First-principles data

[ωB97M-V//r2SCAN+rVV10] H-passivated Ge(111), reaction Ge2H6(g) + H* → GeH3* + GeH4(g) (exchange with a surface group; the molecule's Ge atom gives one of its own H atoms to the leaving group, and takes the surface's) at a surface Ge atom, 1.25 nm² cell (remark: not checked against measurements; the saddle covers only part of the step): activation barrier relative to the adsorbed state = 1.65 eV, energy of the transition state above the separated reactants = 1.37 eV, backward barrier from the adsorbed products = 1.86 eV, ΔE‡_overall, largest rise from any state to a subsequent one, desorption step included = 1.65 eV
[HSE06-D3(BJ)//r2SCAN+rVV10] AlN(0001) with a mixed 3:1 NH2:NH3 termination, one group on every top Al atom, reaction N-H* + Ru(cymene)(chd) → N-Ru(chd)(cymene·H)* (Ru(cymene)(chd) = (1,3-cyclohexadiene)(p-cymene)ruthenium), 1.00 nm² cell (remark: r2SCAN+rVV10 missed its lab check on barriers; a lower path may exist; crowded by its periodic images; the polar slab has an unscreened field): activation energy from the adsorbed state = 2.88 eV, saddle-point energy relative to the isolated reactants = 1.93 eV
[r2SCAN+rVV10] hydroxylated wurtzite ZnO(0001) with 5.6 bridging OH/nm², reaction O-H* + O-GaMe2* → (O)2GaMe* + CH4 (later ligand exchange; following O-H* + GaMe3 → O-GaMe2* + CH4; the grafted Ga is bonded to one O and one OH of the surface), 1.08 nm² cell (remark: this method missed its lab check on barriers; may be largely strain; the polar slab has an unscreened field): activation energy from an intermediate = 1.09 eV, reverse activation energy from an intermediate = 0.96 eV
[rev-vdW-DF2//r2SCAN+rVV10] amorphous Si2N2O surface terminated with 1.7 NH2, 3.4 OH and 3.4 NH groups per nm², reaction O-H* + MoF6 → O-MoF5* + HF, 1.18 nm² cell (remark: r2SCAN+rVV10 missed its lab check on barriers; includes a surface proton's move; its edge-sharing tetrahedra may be unusually reactive; one patch of a glass that a learned potential made; the slab has a lower form): activation energy from the adsorbed state = 0.75 eV
[RPBE//r2SCAN+rVV10] Si(111) with a full layer of H, one on each top Si atom, etch step (*Si)GeH(OH)2 + H2O(g) → *SiH + GeH(OH)3(g) (H2O breaking the last Ge-Si back bond), 1.15 nm² cell (remark: r2SCAN+rVV10 missed its lab check on barriers): activation barrier relative to the adsorbed state = 1.69 eV, ΔETS (relative to the separated reactants) = 1.59 eV, backward barrier from the adsorbed product state = 1.59 eV
[r2SCAN+rVV10] m-ZrO2(-111) hydroxylated with 4.5 bridging OH nm⁻², reaction C6H11* + H2 → C6H12 + H* at a full inhibitor layer of 3-hexyne (bound by hexyne + H* → C6H11*; 3.0 per nm²), 1.33 nm² cell (remark: this method missed its lab check on layers' densities and losses; the adsorbed and transition states count from slightly different forms of the surface; the reference surface relaxed to a lower form): activation energy from the adsorbed state = 2.75 eV
[HSE06-D3(BJ)//r2SCAN+rVV10] amorphous Si3N4 with 4.3 NH2 and 4.3 NH per nm², reaction [C2H3O2]* + Hf(NEtMe)4 → NEtMe* + [C2H3O2]Hf(NEtMe)3 (Hf(NEtMe)4 = tetrakis(ethylmethylamido)hafnium) at a full inhibitor layer of acetic acid (bound by AcOH + NH2* → C2H3O2* + NH3; 4.3 per nm²), less one molecule per cell,, 1.16 nm² cell (remark: not checked against measurements; crowded by its periodic images; from a constrained structure, not a true saddle; its edge-sharing tetrahedra may be unusually reactive; one patch of a glass that a learned potential made; the slab has a lower form): activation energy from the adsorbed state = 2.26 eV
[rev-vdW-DF2//r2SCAN+rVV10] alpha-cristobalite SiO2 (101) surface bearing 4.9 F per square nanometre, etch step (*O)2SiF2 + HF(g) + H2O(g) → (*O)SiF3 + *OH + H2O(g) (HF breaking the Si-O back bond, with H2O as the proton's relay; once the site has reacted with 1 HF), 1.63 nm² cell (remark: r2SCAN+rVV10 missed its lab check on barriers): activation barrier relative to the adsorbed state = 0.65 eV, ΔETS (relative to the separated reactants) = -0.14 eV, backward barrier from the adsorbed product state = 0.49 eV
[HSE06-D3(BJ)//r2SCAN+rVV10] hydroxylated monoclinic HfO2(-111) with 2.3×10¹⁴ cm⁻² terminal and 2.3×10¹⁴ cm⁻² bridging OH groups, reaction O-H* + HfCp(NMe2)3 → O-Hf(NMe2)3* + CpH (first ligand exchange), 1.31 nm² cell (remark: r2SCAN+rVV10 missed its lab check on barriers; a higher saddle may lie on the way; a lower path may exist): activation barrier relative to the adsorbed state = 0.80 eV, energy of the transition state above the separated reactants = -0.66 eV, backward barrier from the adsorbed products = 2.77 eV, ΔE‡_overall, largest rise from any state to a subsequent one, desorption step included = 0.80 eV
[HSE06-D3(BJ)//r2SCAN+rVV10] 4H-SiC(11-20) with all other sites capped by H, reaction SiH2Cl2(g) → SiHCl2* + H* (dissociative adsorption; SiHCl2 goes to the C atom and H to the Si atom) at two bonded surface atoms (bare Si and bare C), 1.07 nm² cell (remark: r2SCAN+rVV10 missed its lab check on barriers): activation barrier relative to the adsorbed state = 0.07 eV, energy of the transition state above the separated reactants = -0.61 eV, reverse reaction barrier = 2.17 eV, maximum uphill energy along the reaction pathway, from any state to any later one = 0.07 eV
[r2SCAN+rVV10] W native oxide, modeled as a-WO3 with 4.1 OH/nm², reaction C2H5O* → C2H4O + H* at a full inhibitor layer of ethanol (bound by EtOH + OH* → C2H5O* + H2O; 3.4 per nm²), 1.46 nm² cell (remark: this method missed its lab check on layers' densities and losses; may be too low, as electrons probably enter the slab's coarsely sampled conduction band; one patch of a glass that a learned potential made): energy barrier to reaction = 2.19 eV, reaction energy to the adsorbed products = 2.05 eV, energy change of reaction, with the gaseous product released from the surface = 3.06 eV, byproduct desorption energy, E_des = 1.01 eV
[optB88-vdW//r2SCAN+rVV10] clean Mo(110) surface, reaction MeSH → SMe* + H* (by S-H scission; MeSH = methanethiol), 1.12 nm² cell (remark: r2SCAN+rVV10 missed its lab check on barriers): activation energy from the adsorbed state = 0.20 eV, saddle-point energy relative to the isolated reactants = -1.37 eV
[r2SCAN+rVV10] chlorine-terminated Si(001)-2×1 surface with one germanium atom just beneath the reaction site, reaction GeH4(g) + Cl* → H* + GeH3Cl(g) (exchange with a surface group; the two bonds swap partners) at a surface Si atom, 2.36 nm² cell (remark: not checked against measurements): activation barrier relative to the adsorbed state = 1.64 eV, energy of the transition state above the separated reactants = 1.53 eV, backward barrier from the adsorbed products = 1.26 eV, ΔE‡_overall, largest rise from any state to a subsequent one, desorption step included = 1.64 eV
[ωB97M-V//r2SCAN+rVV10] AlF3 in the amorphous phase, ligand transfer F* + SiHCl(CH3)2 → Cl* + SiHF(CH3)2, which hands Cl to a top Al atom (originally bonded to 5 F), 1.39 nm² cell (remark: r2SCAN+rVV10 missed its lab check on barriers; a higher saddle may lie on the way; one site of one small amorphous model; the barrier may be largely the molecule's release from another site): activation barrier relative to the adsorbed state = 1.35 eV, ΔETS (relative to the separated reactants) = 0.20 eV, backward barrier from the adsorbed product state = 0.76 eV
[ωB97M-V//r2SCAN+rVV10] otherwise uncovered (10-10) surface of GaN, reaction CH3* + H* → CH4(g) (recombinative desorption) at two bonded surface atoms (Ga-CH3 and N-H), 1.32 nm² cell (remark: r2SCAN+rVV10 missed its lab check on barriers): ΔE‡ = 2.61 eV, backward barrier from the adsorbed products = 1.14 eV
[rev-vdW-DF2//r2SCAN+rVV10] clean Si(001)-2x1, one P in the nearest non-bonded like site of the top layer, reaction PH3(g) → PH2* + H* (dissociative adsorption) at the two atoms of one dimer (bare Si and bare Si), 2.36 nm² cell (remark: r2SCAN+rVV10 missed its lab check on barriers; the adsorbed state is at another site): activation barrier relative to the adsorbed state = 0.73 eV
[HSE06-D3(BJ)//r2SCAN+rVV10] anatase TiO2(101) after fluorination to 10.3 F nm⁻², ligand transfer F* + Si(CH3)4 → CH3* + SiF(CH3)3, which hands CH3 to a top Ti atom (originally bonded to 4 O and 2 F), 1.16 nm² cell (remark: r2SCAN+rVV10 missed its lab check on barriers): activation barrier relative to the adsorbed state = 2.07 eV, ΔETS (relative to the separated reactants) = 1.62 eV, backward barrier from the adsorbed product state = 1.86 eV, max_(i<j) (Ej − Ei) along the reaction path, including desorption = 2.07 eV
[rev-vdW-DF2//r2SCAN+rVV10] OH-covered bixbyite In2O3(111), bridging OH site density 3.4 per nm², reaction O-H* + Si2Cl6 → O-Si(SiCl3)Cl2* + HCl (first ligand exchange; SiCl3 = trichlorosilyl), 1.78 nm² cell (remark: r2SCAN+rVV10 missed its lab check on barriers; other bonds change too): activation barrier relative to the adsorbed state = 0.50 eV, energy of the transition state above the separated reactants = -0.77 eV, ΔE‡_overall, largest rise from any state to a subsequent one, desorption step included = 0.50 eV
[rev-vdW-DF2//r2SCAN+rVV10] Cu(100) with 5.9×10¹⁴ cm⁻² Cl adsorbed on the terrace, etch step *CuCl + *Cl → CuCl2(g) (the Cu is an adatom, and takes Cl from the terrace), 1.01 nm² cell (remark: not checked against measurements): kinetic barrier = 0.05 eV, backward barrier from the adsorbed product state = 0.36 eV
[rev-vdW-DF2//r2SCAN+rVV10] InP(100)-(2×2), ending in P dimers with one H each, etch step *PH + HBr(g) → Br (on 2 In) + *PH-H (HBr splitting its H-Br bond), 1.39 nm² cell (remark: not checked against measurements): activation barrier relative to the adsorbed state = 0.50 eV, ΔETS (relative to the separated reactants) = 0.08 eV, Ea,rev = 1.26 eV
[rev-vdW-DF2//r2SCAN+rVV10] a-InGaZnO4 with 6.9 OH/nm², reaction O-H* + O-SiH2Cl* → (O)2SiH2* + HCl (later ligand exchange; following O-H* + SiH2Cl2 → O-SiH2Cl* + HCl; the grafted Si is bonded to one O of the surface), 1.16 nm² cell (remark: r2SCAN+rVV10 missed its lab check on barriers; may be largely strain; one patch of a glass that a learned potential made): ΔE‡ = 0.69 eV, reverse activation energy from an intermediate = 0.73 eV, ΔE‡_overall, largest rise from any state to a subsequent one, desorption step included = 0.69 eV
[rev-vdW-DF2//r2SCAN+rVV10] Ru(0001) clean surface, reaction SiH2* → SiH* + H* (further dissociation; following SiH4 → SiH3* + H* and then SiH3* → SiH2* + H*; the grafted Si is bonded to three Ru of the surface), 1.01 nm² cell (remark: not checked against measurements; a ligand had already left the adsorbed group, unlike in the equation; the saddle may be that of another motion; the starting fragment isn't quite the equation's): ΔE‡ = 0.50 eV, reverse reaction barrier = 0.35 eV
[HSE06-D3(BJ)//r2SCAN+rVV10] H-covered In0.25Ga0.75N(0001), reaction Mg(C5H5)2(g) + H* → MgC5H5* + C5H6(g) (exchange with a surface group; the molecule's C atom bonds to the surface group's H atom, and the rest of the molecule stays on the surface) at a surface Ga atom, H on three top atoms in four, 1.11 nm² cell (remark: not checked against measurements; one random arrangement of the alloy): activation energy from an intermediate = 1.31 eV, energy of the transition state above the separated reactants = -0.16 eV, reverse activation energy from an intermediate = 0.57 eV, ΔE‡_overall, largest rise from any state to a subsequent one, desorption step included = 1.84 eV
[rev-vdW-DF2//r2SCAN+rVV10] clean GaAs(110) surface, reaction PH3(g) → PH2* + H* (dissociative adsorption; PH2 goes to the Ga atom and H to the As atom) at two bonded surface atoms (bare Ga and bare As), 1.35 nm² cell (remark: r2SCAN+rVV10 missed its lab check on barriers): activation barrier relative to the adsorbed state = 1.35 eV, energy of the transition state above the separated reactants = 0.69 eV, reverse reaction barrier = 1.10 eV
[RPBE//r2SCAN+rVV10] clean Co(0001) surface, reaction AcOH → C2H3O2* + H* (by C-H scission; AcOH = acetic acid), 0.84 nm² cell (remark: r2SCAN+rVV10 missed its lab check on barriers): activation energy from the adsorbed state = 1.46 eV, saddle-point energy relative to the isolated reactants = 1.38 eV
[optB88-vdW//r2SCAN+rVV10] clean W(110) surface, reaction C4H7O* → C3H7* + CO* at a full inhibitor layer of butanoic acid (bound by nPrCOOH → C4H7O* + O* + ½ H2; 4.0 per nm²), 1.48 nm² cell (remark: r2SCAN+rVV10 missed its lab check on layers' densities and losses): energy barrier to reaction = 1.76 eV
[HSE06-D3(BJ)//r2SCAN+rVV10] clean Ge(001) 2×1, reaction BH3(g) → BH2* + H* (dissociative adsorption; BH2 goes to the B atom and H to the Ge atom) at the two atoms of one dimer (bare Ge and bare B), 2.56 nm² cell (remark: r2SCAN+rVV10 missed its lab check on barriers; a higher saddle may lie on the way; a lower path may exist; the saddle covers only a later part of the step): activation barrier relative to the adsorbed state = 0.56 eV, energy of the transition state above the separated reactants = -1.56 eV, reverse reaction barrier = 0.12 eV
[r2SCAN+rVV10] bare (100) face of TiN, reaction HBpin → B(pin)* + H* (HBpin = pinacolborane), 1.16 nm² cell (remark: this method missed its lab check on barriers): activation energy from the adsorbed state = 1.41 eV, saddle-point energy relative to the isolated reactants = -0.37 eV
[optB88-vdW//r2SCAN+rVV10] bare C54-TiSi2(001), reaction SiMe3(NMe2) → C5H14NSi* + H* (by C-H scission; SiMe3(NMe2) = (dimethylamino)trimethylsilane), 1.57 nm² cell (remark: r2SCAN+rVV10 missed its lab check on barriers; includes a rearrangement of the surface; the slab has a lower form): activation energy from the adsorbed state = 0.99 eV
[r2SCAN+rVV10] glassy MgSiO3, reaction Si-O + NH3 → Si-NH2 + H-O of one molecule with one Si-O bond, at one 1.62 Å bond picked as typical, with the attacked Si bonded to 4 O, and the leaving O to 1 Si and 3 Mg at angles of 80°, 128° and 139° to the bond (remark: barely checked against measurements; a learned potential made the glass; other bonds change too; probably about 0.2 eV too low, to judge by coupled cluster on molecules; the search is unsure in glasses with a metal; the highest of 3 saddles; includes the molecule's move from another atom, where it may react more easily): ΔE‡ relative to the molecule's lowest minimum beside the bond = 1.63 eV
[rev-vdW-DF2 on r2SCAN+rVV10 geometries] glassy CaMgSi2O6, reaction Mg-O + H2O → Mg-OH + H-O of one molecule with one Mg-O bond, at one 1.97 Å bond picked as typical, with the attacked Mg bonded to 6 O, and the leaving O to 1 Si, 1 Mg and 1 Ca at angles of 101° and 129° to the bond (remark: barely checked against measurements; a learned potential made the glass; other bonds change too; probably about 0.2 eV too low, to judge by coupled cluster on molecules; the search is unsure in glasses with a metal; includes the molecule's move from another atom, where it may react more easily; the attacked bond doesn't fully break): ΔE‡ relative to the molecule's lowest minimum beside the bond = 1.26 eV